Computed values

Task: estimate the DFT (r2SCAN) result for neutral antisite gallium on the vanadium sublattice in Sr2GaVO6 [Fm-3m] (40-atom cell).
Answer: calculated largest gap near E_F 1.655 eV and calculated electronic gap between occupied and empty levels 0.000 eV

Task: estimate the DFT-PBEsol result for a (010) slab of ordered Sn0.5Si2Ge1.5C [Cm] (3.6 Å film).
Answer: E_surf 0.93 J/m²

Task: estimate the DFT-PBE result for a (11-20) slab of Li3LaCSe [P3m1] (4.0 Å film).
Answer: electron affinity (EA) 2.42 eV

Q: What does PET-MAD-S 1.6 (machine-learned potential) give for a (11-20) slab of ordered In0.5Al0.5N [P3m1] (10.0 Å film)?
A: The E_surf is 1.51 J/m².

Task: estimate the PW91 result for Al3PAs2 [Imm2] (remark: doubtful: it includes the strain energy of another functional's geometry).
Answer: E_form -0.58 eV atom⁻¹

Task: estimate the LDA (VWN) result for a nanosheet of γ-InSe [R3m] (1 layer).
Answer: calculated minimum vertical band gap 1.565 eV
Experiment gives bulk InSe (rhombohedral, R3m) a smallest direct gap of 1.35 eV.

Task: estimate the DFT-PBEsol result for ScInO3 [R-3].
Answer: calculated minimum vertical band gap 3.160 eV

Q: What does DFT-PBEsol give for TiSn3S4Se4 [C2/m]?
A: The E_form is -0.55 eV atom⁻¹.